DFT results

Ga6Ir4Y, (001) film, about 9 Å thick (on the ordered crystal's own axes), with Cd for the outermost Ga | HSE06 (remark: doubtful: this k-mesh is coarse for a metal) | work function φ 3.95 eV
monoclinic Fe3NbLi4O12 [P2], neutral missing Li atom (v_Li) (site 4 of 4), 40-atom cell | r²SCAN (remark: not the ground state) | net spin magnetic moment per cell 17 Bohr magnetons | largest atomic spin magnetic moment 2.348 Bohr magnetons
MgPtIn4 [I4/mcm] | PBEsol | bulk modulus 72 GPa
CsMg2Cd2As3 [Pmmm], Ag substituting for Cd, 1 in 8 | HSE06 | theoretical widest gap in the density of states around E_F 1.312 eV | theoretical energy gap between occupied and unoccupied states 0.000 eV
AuBa2P, (110) film, about 8 Å thick (on the ordered crystal's own axes) | HISS | theoretical VBM–CBM gap 0.72 eV
monoclinic GaInSe3 [C2/m] | PBEsol+D3(BJ) | theoretical VBM–CBM gap 0.61 eV
Sn4Ge11Si [P3m1], neutral Sn vacancy (site 2 of 4), 48-atom cell, from the pure elements | MACE-MPA-0 (machine-learned potential) | E_f -0.38 eV
Ti4Fe3Pd [P4/mmm], neutral Ti-on-Fe antisite (site 2 of 3), 32-atom cell, from the pure elements | r2SCAN+rVV10 (remark: doubtful: it includes the strain energy of another functional's geometry) | E_f 0.66 eV
orthorhombic Ti4N3 [Cmmm], Sn dopant on a Ti site (Sn_Ti) (5-fold site), 1 in 16 | BEEF-vdW | density of electronic states g(E) within roughly 0.4 eV on either side of the Fermi level 0.532 states/eV per atom
CdAt2 [R-3m], sheet, 2 layers | PBEsol+D3 | ionisation energy 5.70 eV
monoclinic Ga2In5P2As5 [Cm], Ge dopant on a P site (Ge_P) (next to 1 Ga and 3 In), 1 in 6 | optB86b-vdW (remark: doubtful: it includes the strain energy of another functional's geometry) | ΔE_sub 1.32 eV
monoclinic Hf5C3Sn2 [C2/m], P dopant on a C site (P_C) (site 2 of 2), 1 in 9 | optPBE-vdW (remark: doubtful: it includes the strain energy of another functional's geometry) | ΔE_sub 0.80 eV
monoclinic Pd7Sc3 [C2/m], (100)-oriented surface, 21.1 Å film | r2SCAN+SOC | density of electronic states g(E) within roughly 0.2 eV on either side of the Fermi level 0.344 states/eV per atom
cubic AgCu3Sr4Ba4Sb4 [P-43m] | r2SCAN+rVV10 (remark: doubtful: the gap is so narrow that the bands may be inverted) | hole conductivity effective mass (directional harmonic mean) 0.133 m_0
orthorhombic MoTaSe4 [Pmma], sheet, 4 layers | r2SCAN+rVV10+SOC | theoretical VBM–CBM gap 0.00 eV
rhombohedral ZnAu2PtSc4 [R-3m], (11-20)-oriented surface, 9.4 Å film | PBEsol | specific surface energy 1.31 J/m2
Pd2Ga2Al [P-3m1] | PET-OMat-S (machine-learned potential) | E_form -0.61 eV/atom
orthorhombic Co3Mn2Si [Cmmm], (010)-oriented surface, 11.9 Å film | HISS (remark: doubtful) | work function φ 4.30 eV
double perovskite ZrLa2MgO6, (010)-oriented surface, 8.6 Å film | HISS+SOC | theoretical minimum direct band gap 5.372 eV
orthorhombic SnAg2Ba5 [Fmmm] | LDA | density of electronic states g(E) within roughly 0.4 eV on either side of the Fermi level 0.857 states/eV per atom
InAsS3, Ti dopant on an As site (Ti_As) in a sheet, 1 in 4 | HSEsol | theoretical energy gap between occupied and unoccupied states 1.510 eV | net spin magnetic moment per cell 1 Bohr magnetons | largest atomic spin magnetic moment 0.807 Bohr magnetons
wurtz-stannite CdAg2GeS4, Pb dopant on a Ge site (Pb_Ge), 1 in 4 | r²SCAN | ΔE_sub 1.05 eV
orthorhombic Ga2Pd2PtRh [Pmc21], (110)-oriented surface, 3.6 Å film | r2SCAN+SOC | theoretical VBM–CBM gap 0.00 eV
hexagonal Zn3Mg6Sr2 [P-62m] | PBEsol (remark: without LO-TO splitting) | highest-frequency Γ mode without LO–TO splitting 251 1/cm
rhombohedral TaZr3Se8 [R-3m], sheet, 1 layer | mBEEF (remark: doubtful: it includes the strain energy of another functional's geometry) | E_form -1.23 eV/atom
Rb3AuI2 [I4/mmm], (100) surface, 5.1 Å film | HSE06 | ionisation energy 5.23 eV
monoclinic Nb2Ti5 [C2/c], (001)-oriented surface, 10.7 Å film | r²SCAN (remark: doubtful: the cells may differ in a second way, such as a distortion that only some of them made, so their differences needn't come from the stated change) | work function φ 3.57 eV
triclinic YNa2KBr3Cl3 [P1] | SCAN (remark: doubtful: it includes the strain energy of another functional's geometry) | E_form -2.22 eV/atom
monoclinic Cu11Sb3 [Pm], Co dopant on a Cu site (Co_Cu) (site 6 of 6), 1 in 22 | SCAN+rVV10 | density of electronic states g(E) within roughly 0.4 eV on either side of the Fermi level 0.241 states/eV per atom | spin polarisation of the electronic states near the Fermi level -3.95 % | largest atomic spin magnetic moment 1.763 Bohr magnetons
In2GaTe2Se [I4mm], (100) surface, 6.3 Å film | PBEsol | density of electronic states g(E) within roughly 0.2 eV on either side of the Fermi level 0.304 states/eV per atom
tetragonal GaRb4I5 [I4], (100)-oriented surface, 5.6 Å film | PBEsol | theoretical minimum direct band gap 2.735 eV
cubic In7Ir3 [Im-3m], neutral Ir on the In site (Ir_In) (7-fold site), 40-atom cell | r²SCAN | average outward breathing displacement of the defect's nearest neighbours -0.093 angstrom | largest host-atom relaxation distance 0.238 angstrom